When Bi4PaScSr2 (space group #10) is calculated with r²SCAN+rVV10 shifted to the HSE06 gap, the refractive index along the a axis at 589 nm is 2.89, the refractive index n along [010] at λ = 589 nm is 3.56 and the refractive index at 589 nm normal to the ab plane is 3.50. When L21 GaHfNi2 is calculated with r2SCAN, the Ni 3d partial density of states at the Fermi level per eV per Ni atom is 0.73, the Hf 5d partial density of states at the Fermi level per eV per Hf atom is 0.72, the Ga 4s partial density of states at the Fermi level per eV per Ga atom is 0.024 and the Ga 4p partial density of states at the Fermi level per eV per Ga atom is 0.36. We ran r2SCAN on Cu3GaNi2 (space group #63) and found that its ħω_p (intraband, unscreened) is 5.24 eV, its minimum Drude plasma frequency over polarization directions is 4.87 eV, its ħω of the lowest plasmon is 13.53 eV, its quasi-static Q_LSPR (−ε1/ε2) at 633 nm is 0.45, its solar absorptance at zero transmittance is 34 % and its light transmittance τv of a 10 nm layer is 27 %. When Cs2Rb2SeTe (space group #99) is calculated with r²SCAN+rVV10, the magnitude of CQ(Rb) is 4.41 MHz, the position of the highest-frequency peak in the rubidium NQR spectrum is 2.32 MHz, the EFG tensor eigenvalue Vzz for Te is 1.86 ×10²¹ V/m², the asymmetry parameter η of the Te EFG tensor is 0.00, the EFG tensor eigenvalue Vzz for Se is -0.78 ×10²¹ V/m² and the asymmetry parameter η of the Se EFG tensor is 0.00. We ran r2SCAN on Hf3Zr3MnBi2 (space group P-62m) and found that its resistivity–mean free path product along the worst axis is 149 ×10⁻¹⁶ Ω m². We ran r2SCAN on CuMg4Y (space group #51) and found that its interstitial electron count per f.u. is 0.36. We ran r2SCAN on Co3Hf2Sc2 (space group #166) and found that its ħω_p is 2.93 eV, its RMS Fermi velocity is 3.31 ×10⁵ m/s, its λ × ρ0 is 22.4 ×10⁻¹⁶ Ω m², its smallest principal plasma frequency is 1.31 eV, its ħω_p (max) is 3.47 eV and its ρ0λ along the best axis is 16.2 ×10⁻¹⁶ Ω m². We ran r2SCAN on GeTi2Zr (space group #63) and found that its 4d orbital population per Zr atom (occupied states) is 3.2, its centroid of the occupied Zr 4d PDOS (EF = 0) is -1.32 eV, its 3d orbital population per Ti atom (occupied states) is 2.8, its centroid of the occupied Ti 3d PDOS (EF = 0) is -1.12 eV, its 4s orbital population per Ge atom (occupied states) is 1.4 and its centroid of the occupied Ge 4s PDOS (EF = 0) is -8.95 eV.